Computed values

| crystal | case | functional | result |
|---|---|---|---|
| HfSeTe | isolated sheet, bilayer, 180° twist, Te on top of Te | LDA | near-Fermi-level density of states (DOS, window half-width ≈ 0.2 eV) 0.242 states/eV per atom |
| tantalum disulfide | isolated sheet, parallel-stacked bilayer, S on top of S | rev-vdW-DF2 | near-Fermi-level density of states (DOS, window half-width ≈ 0.2 eV) 0.517 states/eV per atom; bilayer E$_{bind}$ per unit area 0.272 J m⁻² |
| niobium disulfide | isolated sheet, bilayer, parallel stacking, S over Nb | LDA | near-Fermi-level density of states (DOS, window half-width ≈ 0.2 eV) 0.641 states/eV per atom |
| HfSTe | isolated sheet, 180°-twisted bilayer, S-on-Hf stacking | optB86b-vdW | near-Fermi-level density of states (DOS, window half-width ≈ 0.2 eV) 0.226 states/eV per atom |
| Ge$_2$P$_2$Te | isolated sheet | r²SCAN+D3(BJ) | near-Fermi-level density of states (DOS, window half-width ≈ 0.2 eV) 0.354 states/eV per atom |
| vanadium ditelluride | isolated sheet, bilayer, 180° twist, Te on top of Te | LDA | near-Fermi-level density of states (DOS, window half-width ≈ 0.2 eV) 0.890 states/eV per atom; spin polarization P close to the Fermi level -4.35 %; maximum atom-resolved spin moment 0.130 μB |
| TiSSe | isolated sheet, bilayer, parallel stacking, S over Se | LDA | near-Fermi-level density of states (DOS, window half-width ≈ 0.2 eV) 0.264 states/eV per atom |
| tantalum diselenide | isolated sheet, 180°-twisted bilayer, Se-on-Ta stacking | PBE+D3(BJ) | near-Fermi-level density of states (DOS, window half-width ≈ 0.2 eV) 0.803 states/eV per atom; bilayer E$_{bind}$ per unit area 0.531 J m⁻² |